First-principles data

* wurtzite-structure Al0.83Sc0.17N with 16.7% of its cation sites occupied by Ga, zero pressure, one Al32Sc8Ga8N48 SQS, single-domain state: r2SCAN+rVV10 clamped-ion piezoelectric constant e33 -0.58 C/m², e33, ionic part 2.35 C/m², unrelaxed-ion elastic constant C33 417 GPa
* polar orthorhombic (Pca21) HfO2 with Te on 12.5% of the cation sites, at zero stress, single quasirandom Hf28Te4O64 supercell without domain walls, tensor axes: 1 long axis, 3 along P (P = 0 in fluorite): r2SCAN+rVV10 (remark: functionals disagree widely) clamped-ion piezoelectric constant e33 0.63 C/m², e33, ionic part -1.41 C/m²